Task: estimate the r2SCAN meta-GGA result for CdSb2O6 in P-31m, trigonal.
Answer: net magnetic moment 0.00 μB/atom

Task: estimate the r2SCAN meta-GGA result for Sn3Li in Pm-3m, cubic.
Answer: volume 24.6 Å³/atom

Q: What does r2SCAN meta-GGA give for epsilon-HfH2 (remark: metallic, and in good metals electrons carry most of the heat)?
A: The electronic thermal conductivity by Wiedemann Franz at 300 K is 55.00 W/(m K), the Debye mean of the sound speeds is 1.61 km/s, the highest sound speed in any direction is 4.64 km/s, the lowest sound speed in any direction is 0.48 km/s, the acoustic impedance of a polycrystal is 46.5 MRayl and the least lattice thermal conductivity at 300 K by Cahill's model is 0.83 W/(m K).

Q: What does r2SCAN meta-GGA give for MgMn2Ni3Si3 in Pnma (remark: the magnetic order is undecided)?
A: The net magnetic moment is 0.72 μB/atom.

Task: estimate the r²SCANh result for ZnSr2H6 in Fm-3m, cubic.
Answer: formation energy -0.44 eV/atom

Task: estimate the r²SCANh result for ScCsSe2 in P6_3/mmc, hexagonal.
Answer: formation energy -1.88 eV/atom

Q: What does HSE06 hybrid DFT give for K7As3 in P-6m2, hexagonal?
A: The calculated band gap is 0.13 eV.

Task: estimate the G0W0 from HSE06 result for ThCr2Si2-type Zn2BaAs2 (start: HSE06).
Answer: least direct gap by G0W0 from HSE06 1.04 eV and excess of the least direct gap over the band gap by G0W0 from HSE06 0.44 eV

Q: What does r2SCAN meta-GGA give for MnMg2O4 in Imma, orthorhombic?
A: The largest atomic moment is 2.52 μB, the magnetisation is 0.00 T and the lead of parallel spins over the best other order is -3 meV per magnetic atom.

Task: estimate the TASK result for elpasolite YNaRb2F6 in Fm-3m, cubic.
Answer: calculated excess of the least direct gap over the band gap in TASK 0.00 eV

Task: estimate the r²SCAN+U result for VCoF9 in P1, triclinic.
Answer: volume 12.6 Å³/atom

Q: What does r2SCAN meta-GGA give for Mg3PoS2 in Cmc2_1, orthorhombic?
A: The calculated band gap is 2.70 eV.

Q: What does r²SCAN+rVV10 give for RbNiBr3 in P63/mmc?
A: The formation energy is -1.23 eV/atom.

Experimentally, Cl (Cmce) has a cohesive energy of 1.4 eV per atom (solid, at melting point).
Task: estimate the diffusion Monte Carlo on cohesion (with LDA's fixed nodes) result for Cl in Cmce, orthorhombic.
Answer: cohesive energy by diffusion Monte Carlo 1.43 eV per atom

Task: estimate the HSE06 hybrid DFT result for Fe8Si3O16 in Pm, monoclinic.
Answer: net magnetic moment 0.96 μB/atom

Task: estimate the r2SCAN meta-GGA result for CoFe3Si4 in R3, rhombohedral.
Answer: net magnetic moment 0.40 μB/atom

Q: What does r²SCAN+rVV10 give for PuCs2O2Cl4 in C2/m, monoclinic?
A: The shear modulus is 7 GPa and the Young's modulus is 20 GPa.

Task: estimate the DFT (PBEsol) result for Ni4Sc3Si4 in Immm, orthorhombic.
Answer: volume 13.9 Å³/atom

Q: What does r²SCAN+rVV10 give for PtYCl7 in R3, rhombohedral?
A: The formation energy is -1.51 eV/atom.

Q: What does r2SCAN meta-GGA give for YBe2Si2 in I4/mmm?
A: The volume is 14.8 Å³/atom.

Q: What does r²SCAN+rVV10 give for α-ZrI2?
A: The net magnetic moment is 0.00 μB/atom.

Task: estimate the r2SCAN meta-GGA result for Hf2GeO6 in C2/c.
Answer: formation energy -3.07 eV/atom

Q: What does r2SCAN meta-GGA give for Pt2GdB in P6_222, hexagonal?
A: The density is 14.01 g/cm³, the energy above competing phases is -63 meV/atom, the cohesive energy is 6.44 eV/atom and the states at Fermi level is 0.14 per eV per atom.

Q: What does r2SCAN meta-GGA give for Al4MnTh2 in Cmcm, orthorhombic?
A: The largest atomic moment is 3.80 μB, the magnetisation is 0.00 T, the size of the spin polarisation at Fermi level is 0.0 % and the lead of parallel spins over the best other order is -115 meV per magnetic atom.